Simulation summary

MgCdZn6O8 (P3m1), neutral point defect V_O (site 4 of 4), 32-atom simulation cell, with respect to the elemental phases; r²SCAN; defect formation enthalpy ΔHf 3.6 eV
HfNbTi2O8 (Pmm2), neutral point defect V_O (site 6 of 8), 24 atoms/cell; r²SCAN; average nearest-neighbor outward relaxation at the defect site -0.007 Å; largest host-atom relaxation distance 0.106 Å
rutile GeO2, point defect Pt_Ge, 1-in-8 replacement; CAM-B3LYP; calculated width of the largest electronic gap close to EF 6.822 eV; calculated E_LUMO − E_HOMO 6.822 eV [experiment: undoped GeO2 (rutile, P42/mnm): band gap = 4.68 eV]
Bi2Sb2S3Te3 (P2/m), sheet, 3 layers; rVV10; cleavage energy 0.4 J m⁻²
(11-20) NaScS2 surface (R-3m), 3.7 Å slab; HISS (remark: doubtful: it includes the strain energy of another functional's geometry); E_surf 0.6 J m⁻²
(110) MgTbNi surface (Cmcm), 10.4 Å slab; PBEsol; work function Φ 2.8 eV
MgIrO4 (Pnc2); GAM; mean density of states in a window of roughly ±0.4 eV centred on EF 0.692 states/eV per atom
ZnIn2Se4, Ga substituting for Zn in a sheet, 1 in 4; MS-PBEl (remark: doubtful); calculated width of the largest electronic gap close to EF 0.626 eV
RuRh2Al3 (P4/mmm), Pb substituting for Al (8-fold site), 1 in 12; LDA; mean density of states in a window of roughly ±0.4 eV centred on EF 0.299 states/eV per atom
(001) Ca4O3F2 surface (C2/m), 14.3 Å slab; HSE06; calculated Eg^dir 5.149 eV
Sc4Al3N7 (C2/m), neutral point defect V_Al (site 1 of 2), 42 atoms/cell; HISS (remark: doubtful); total magnetic moment per cell 3 μB
TiAu2Sn (P4/mmm), neutral point defect Sn_Au, 32 atoms/cell; rev-vdW-DF2; mean density of states in a window of roughly ±0.4 eV centred on EF 0.647 states/eV per atom
Li2CuO2 (C2/m); PBE0 (remark: doubtful); calculated width of the largest electronic gap close to EF 3.682 eV
OsRuP4 (P2/m); PBEsol; S-wave velocity of the polycrystalline material 4.422 km s⁻¹; θD from the mean sound velocity 597.7 K
Au2Al (Pnma); PET-OMat-S (machine-learned potential); atomic volume 17 A^3/atom
Mg5Ag2Zn (Pbam), Cu substituting for Zn, 1 in 4; PBEsol; mean density of states in a window of roughly ±0.4 eV centred on EF 0.298 states/eV per atom